{"compound": "C5H6N3NaO7", "space_group": "P2_1/m", "method": "r2SCAN+rVV10", "second-order elastic constant C46 [GPa]": -9.3}
{"compound": "VRh5", "space_group": "Cmmm", "method": "r2SCAN", "ε″ (interband, 0.5 eV)": 172, "ε″ (interband, 0.75 eV)": 127, "ε″ (interband, 1 eV)": 95, "ε″ (interband, 1.25 eV)": 85, "ε″ (interband, 1.5 eV)": 70, "ε″ (interband, 2 eV)": 46}
{"compound": "NaAg2YCl6", "space_group": "R3", "method": "r2SCAN+rVV10", "electric field gradient Vzz at Na [×10²¹ V/m²]": 0.062, "quadrupole asymmetry parameter for sodium": 0.00, "absolute value of the nuclear quadrupole coupling constant of sodium [MHz]": 0.157, "highest pure quadrupole resonance frequency of sodium [MHz]": 0.078, "electric field gradient Vzz at Y [×10²¹ V/m²]": -0.054, "quadrupole asymmetry parameter for yttrium": 0.00}
{"compound": "C6H4F2 (difluorobenzene)", "space_group": "P2_1/c", "method": "r2SCAN + spin-orbit coupling", "Eg (r2SCAN+SOC) [eV]": 4.63}
{"compound": "C14H14N4O6", "space_group": "P-1", "method": "r2SCAN+rVV10", "closest H–N contact distance [Å]": 1.02, "closest C–H contact distance [Å]": 1.08, "closest C–O contact distance [Å]": 1.24, "shortest C–C distance [Å]": 1.38}
{"compound": "GaZrSe", "space_group": "I4/mmm", "method": "r2SCAN", "number of 4s electrons per gallium atom in filled states": 1.1, "centre of gravity of the occupied Ga 4s states with respect to the Fermi energy [eV]": -6.23, "number of 4p electrons per gallium atom in filled states": 2.2, "centre of gravity of the occupied Ga 4p states with respect to the Fermi energy [eV]": -2.76, "number of 4d electrons per zirconium atom in filled states": 3.0, "centre of gravity of the occupied Zr 4d states with respect to the Fermi energy [eV]": -2.53}
{"compound": "Li2PHSe4", "space_group": "Pmn21", "method": "r2SCAN + spin-orbit coupling", "valence-band spin splitting Δv [meV]": 0.00, "linear-in-k valence-band spin-splitting parameter [eV Å]": 0.11, "spin splitting of the conduction band [meV]": 0.00}
{"compound": "BaYCuTe2Se", "space_group": "Cmcm", "method": "r2SCAN+rVV10 shifted to the HSE06 gap", "n∞": 2.77, "clamped-ion dielectric permittivity ε(∞)": 7.66, "RI at 589 nm": 3.14, "Δn(λ → ∞)": 0.053, "birefringence Δn at 589 nm": 0.130, "threshold energy for direct absorption of 1 per micrometer [eV]": 1.89}
{"compound": "RbSi (rubidium silicide)", "space_group": "P-43n", "method": "r2SCAN", "average Rb Bader charge [e]": 0.74, "average Si Bader charge [e]": -0.74}
{"compound": "RbCmPo2", "space_group": "R-3m", "method": "r2SCAN+rVV10", "average Rb Bader charge [e]": 0.76, "average QTAIM charge on Cm [e]": 1.59, "average Po Bader charge [e]": -1.18}
{"compound": "TaOBr3 (tantalum oxytribromide)", "space_group": "C2/m", "method": "r2SCAN+rVV10", "electron effective mass along a direction 12° from [001] [m₀]": 3.2, "electron mass parallel to the b-axis [m₀]": 4.7, "electron mass in a direction 12° away from the perpendicular to the b–c plane [m₀]": 8.4}
{"compound": "AgScP2S6", "space_group": "P-31c", "method": "r2SCAN+rVV10 shifted to the HSE06 gap", "n∞": 2.49, "clamped-ion dielectric permittivity ε(∞)": 6.21, "RI at 589 nm": 2.65, "Δn(λ → ∞)": 0.270, "birefringence Δn at 589 nm": 0.329, "Abbe number": 11}